{"formula": "AgCuAl2S4", "sg": "I-4", "xc": "r²SCAN", "compression modulus [GPa]": 79}
{"formula": "Al4GeSb2Te", "sg": "I-42m", "xc": "HSE", "calculated bandgap energy [eV]": 1.58}